At the r2SCAN level, the neutral point defect Mg_{Sc} in tetragonal Mg1 Sc1 Y2 in No. 99 (pure-element reservoirs, 32-atom supercell) shows a formation energy E_f of -0.05 eV.

According to PBEsol, a neutral Ga vacancy (next to 1 As and 3 Sb) in InGa4AsSb4 in Cm (30-atom cell, from the pure elements) (remark: doubtful) has a formation energy E_f of 2.06 eV.

According to PET-MAD-S 1.6 (machine-learned potential), a neutral Ga vacancy (site 1 of 3) in La4Ga3Sn in Pmm2 (32-atom cell, from the pure elements) has a formation energy E_f of 2.08 eV.

According to HSE06, the neutral point defect Ag_{Ni} in cubic Ag1 Ni4 Zr1 in No. 216 (pure-element reservoirs, 24-atom supercell) (remark: doubtful: it includes the strain energy of another functional's geometry) has a formation energy E_f of 1.19 eV.

According to HSE06, the neutral point defect Nb_{i} in triclinic C4 Hf1 Nb5 in No. 2 (pure-element reservoirs, 30-atom supercell) (remark: doubtful: it includes the strain energy of another functional's geometry) has a formation energy E_f of 5.08 eV.

According to WC, a neutral Pt vacancy in PtIn6 in P4/mmm (28-atom cell, Pt-rich) (remark: doubtful: it includes the strain energy of another functional's geometry) has a formation energy E_f of 1.31 eV.

According to PBEsol, a neutral Co vacancy in W2Ru3Co3 in P-6m2 (24-atom cell, from the pure elements) has a formation energy E_f of 2.66 eV.

At the PBEsol level, the neutral point defect O_{i} in cubic Pt7 Sc1 in No. 225 (32-site supercell, μ_Pt at the Pt-rich limit) shows a formation energy E_f of 1.00 eV.